DFT results

The cell's unreacted N-H bonds (2, held in place) around the step N-H* + HfCl4 → N-HfCl3* + HCl on NH2-terminated α-cristobalite SiO2(101) (4.9 NH2/nm²) (cell covering 1.6 square nanometres) was studied in PBEsol Born charges (remark: not checked against measurements; one of several forms of this termination; rough, from few k-points), where its summed IR stretch intensity (before the step, E ⊥ surface) equals 10 km/mol. Within PBEsol Born charges, the cell's unreacted O-H bonds (2, held in place) around the step O-H* + MoO2Cl2 → O-MoO2Cl* + HCl on silicon (100)-(2×1) surface with one OH group and one hydrogen atom per dimer and the groups lined up on one side of the row (cell covering 1.2 square nanometres) (remark: not checked against measurements; rough, from few k-points) is found to have a summed IR stretch intensity (before the step, E ⊥ surface) of 35 km/mol.